Calculated properties

Task: estimate the LAK on r²SCAN geometries result for a Ga atom (bonded to 4 O at 1.81 to 1.89 Å) in amorphous In-Ga-Zn-O (In:Ga:Zn = 2:1:3) (undefected host, quenched structure no. 6) (remark: such values missed their lab check; a learned potential made the glass).
Answer: NQCC C_Q for Ga-71 15.5 MHz

Task: estimate the r²SCAN result for a Ga atom (bonded to 4 O and 1 H; to 4 O without the defect; 1.76 Å from the defect) at an O vacancy holding two H (charge +2; as one H on metal and a hydroxyl; the missing O was bonded to 3 Ga; nearest metals Ga at 1.8 Å, Ga at 1.8 Å, Ga at 2.3 Å, Ga at 2.9 Å and Ga at 3.3 Å) in amorphous Ga2O3 (a-Ga2O3) (remark: such values missed their lab check; a learned potential made the glass).
Answer: NQCC C_Q for Ga-71 -18.3 MHz and quadrupole asymmetry parameter η 0.67

Task: estimate the r²SCAN with semicore states result for a Ga atom (bonded to 4 O at 1.81 to 1.89 Å) in amorphous In-Ga-Zn-O (In:Ga:Zn = 1:4:1) (undefected host, quenched structure no. 6) (remark: such values missed their lab check; a learned potential made the glass).
Answer: NQCC C_Q for Ga-71 -12.4 MHz

Task: estimate the r²SCAN result for a Ga atom (bonded to 5 O; 2.76 Å from the defect) at interstitial H (charge +1; as a hydroxyl; nearest metals Ga at 2.3 Å, Zn at 2.4 Å, Zn at 2.5 Å, Ga at 2.7 Å and Ga at 2.8 Å) in amorphous Ga-Zn-O with Ga:Zn = 1:1 (remark: such values missed their lab check; a learned potential made the glass).
Answer: NQCC C_Q for Ga-71 -19.7 MHz and quadrupole asymmetry parameter η 0.15